Task: estimate the PBEsol result for selenium-site antimony (site 3 of 4) in wurtz-kesterite Li2ZnGeSe4 (1 in every 16 substituted).
Answer: substitution energy 2.29 eV

Q: What does GAM give for lead-site scandium in beta-PbO2 (1 in every 8 substituted) (remark: doubtful)?
A: The substitution energy is -4.38 eV.

Task: estimate the PBEsol result for Bi substituting for Zn in Ti2ZnN (space group P63/mmc) (1 in 8).
Answer: substitution energy -0.58 eV

Q: What does PBEsol give for aluminum-site indium in TiSi2-type RuAl2 (1 in every 32 substituted)?
A: The substitution energy is 1.55 eV.